First-principles data

Crystal & Symmetry & Functional & Remark & Result \\
\hline
C14H14CdN4S2 & P2_1/c & HSE06 hybrid DFT & - & theoretical smallest valence-to-conduction band separation at the same k-point 4.67 eV; theoretical band gap with SOC 4.67 eV \\
cadmium germanium nitride (CdGeN2) & Pna2_1 & r2SCAN meta-GGA & - & bulk modulus B0 163 GPa \\
Y7S8 & Fm-3m & r2SCAN meta-GGA & - & bulk modulus B0 85 GPa \\
Ni2Rh & Immm & r2SCAN meta-GGA & metallic, and in good metals electrons carry most of the heat & K/G 2.09; longitudinal wave speed cL 6.03 km s⁻¹; transverse sound velocity 3.26 km s⁻¹; average sound velocity 3.64 km s⁻¹; θ_Debye 475 K; lower limit of lattice thermal conductivity 1.3 W/mK \\